Simulation summary

| Crystal | Space group | Case | Method | Remark | Result | experiment |
|---|---|---|---|---|---|---|
| beta-Ti3Au | Pm-3n | Ru substituting for Ti, 1 in 24 | MACE-MPA-0 (machine-learned potential) | - | energy of substitution -0.42 eV | - |
| Sc3Pt2Au | P4/mmm | neutral Au-on-Sc antisite (8-fold site), 24-atom cell | DFT-HSE06 | - | average DOS within approximately ±0.4 eV of the Fermi level 0.418 states/eV per atom | - |
| Sr-Zn-In compound Sr2Zn6In | P-3m1, No. 164 | - | r2SCAN+SOC | - | formation energy -0.24 eV atom⁻¹ | - |
| Au2CuSn3 | Cmcm | (010) surface, 11.2 Å film | DFT-HSE06 | doubtful: it includes the strain energy of another functional's geometry | surface energy 0.68 J m-2 | - |
| K2Se5 | C2/m | - | TM | doubtful: it includes the strain energy of another functional's geometry | formation energy -0.62 eV atom⁻¹ | - |
| barium yttrium oxide (BaY2O4) | Cmcm, No. 63 | neutral yttrium vacancy, 28-atom supercell | r2SCAN+D3(BJ) | - | theoretical max. energy gap near EF 2.703 eV; theoretical energy gap between occupied and unoccupied states 0.397 eV | - |
| hafnium aluminum nitride (Hf6Al2N) | Fm-3m, No. 225 | neutral hydrogen at an interstitial site, vs. pure elements, 36 atoms/cell | optB88-vdW | doubtful: it includes the strain energy of another functional's geometry | E_f -0.42 eV | - |
| rock salt CdS | Fm-3m, No. 225 | carbon at the sulfur position, 1 out of 16 | r2SCANh | doubtful: the moment doesn't fit the electron count, so bands are partly filled on this k-mesh | theoretical max. energy gap near EF 0.569 eV; theoretical energy gap between occupied and unoccupied states 0.000 eV; net spin magnetic moment per cell 1.498 μ_B; max. atomic spin moment ms 0.505 μ_B | undoped CdS (wurtzite, zincblende): band gap 2.42 eV (300 K, direct) |
| europium ruthenium phosphide (EuRu2P2) | I4/mmm, No. 139 | neutral boron at an interstitial site, 25-atom supercell | vdW-DF2 | - | average DOS within approximately ±0.4 eV of the Fermi level 1.071 states/eV per atom; electron spin polarization in an energy window around EF 68.24 %; net spin magnetic moment per cell 33.85 μ_B; max. atomic spin moment ms 6.499 μ_B | - |
| scandium iridium chromium oxide (Sc2IrCrO8) | Cmmm, No. 65 | - | DFT-PBEsol | - | formation energy -2.17 eV atom⁻¹ | - |
| HfTi3Rh4Si4 | Pm | - | PET-OMat-S (machine-learned potential) | - | polycrystalline transverse sound velocity 3.225 km s⁻¹; Debye temperature derived from elastic moduli 436.0 K | - |
| Ti-Co-Pt-Cu compound TiCoPtCu | Pmmm, No. 47 | - | HSE03 | - | average DOS within approximately ±0.4 eV of the Fermi level 0.268 states/eV per atom | - |
| Pt-Pd-Al compound Pt8PdAl2 | C2/m, No. 12 | (001) facet, 5.9-Å-thick slab | DFT-HSE06 | doubtful: it includes the strain energy of another functional's geometry | surface energy 1.85 J m-2 | - |
| TaTi2Sn2Se10 | C2/m | sheet, 2 layers | r2SCAN+D3(BJ)-ATM | - | theoretical energy gap 0.00 eV | - |
| Y2MnAsO8 | I-4m2 | - | DFT-PBEsol | doubtful | theoretical max. energy gap near EF 1.173 eV | - |
| lanthanum palladium telluride (LaPd6Te2) | I4mm, No. 107 | - | DFT-PBEsol | - | minimum optical phonon frequency ω_min at the Γ point (imaginary modes negative) 44.77 1/cm | - |
| scandium platinum aluminum germanide (Sc2Pt4AlGe) | Amm2, No. 38 | (010) facet, 5.3-Å-thick slab | DFT-HSE06 | - | average DOS within approximately ±0.2 eV of the Fermi level 0.408 states/eV per atom | - |
| Ti3In | Fm-3m | (110) surface, 6.9 Å film | PET-OMat-S (machine-learned potential) | doubtful: the cell's symmetry or starting geometry may have kept it from a lower structure | surface energy 1.46 J m-2 | - |
| Ba-Ir-In compound BaIr2In9 | P6/mmm, No. 191 | cobalt at the iridium position, 1 out of 4 | BLYP | - | average DOS within approximately ±0.4 eV of the Fermi level 0.304 states/eV per atom | - |
| tantalum molybdenum nitride (TaMoN) | P4/nmm, No. 129 | manganese at the molybdenum position, 1 out of 8 | HLE17 | - | average DOS within approximately ±0.4 eV of the Fermi level 0.375 states/eV per atom | - |
| Ti2TaFe | P4/mmm | (110) surface, 10.5 Å film | DFT-r2SCAN | - | surface energy 2.36 J m-2 | - |
| oxide argyrodite Li6PO5Br | - | neutral phosphorus vacancy, 52-atom supercell | r2SCAN+rVV10 | - | net spin magnetic moment per cell 5 μ_B; max. atomic spin moment ms 1.032 μ_B | - |
| sodium molybdenum fluoride (NaMoF6) | Fm-3m, No. 225 | (001) facet, 4.2-Å-thick slab | DFT-HSE06 | - | E_vac − E_CBM 4.88 eV | - |
| TaN | I41md | (110) surface, 17.4 Å film | MS0 | doubtful: it includes the strain energy of another functional's geometry | surface energy 3.05 J m-2 | - |